Computed values

Within r2SCAN+rVV10, non-crystalline Ta0.6Hf0.31Sc0.09O2.255 (remark: a learned potential made the glass) is found to have a material density of 7.815 g/cm3, a Young's modulus E of 106 GPa, a mean cation coordination number of 5.90, a mean bond length ⟨d⟩ of 2.025 Å and a ΔE_form of -3.27 eV atom⁻¹.